r2SCAN predicts that interstitial hydrogen in an a-ZrO2 stack contacted on both sides by TiN(001) electrodes, with an O excess of 5.2 nm⁻² (2.7 Å inside the electrode from interface 1, 8.6×10¹³ per cm²) (remark: one site in one model) has a shortest bond length of the H atom, to N of 1.040 Å and a charge state of the H atom by Bader charge partitioning of 0.15 e.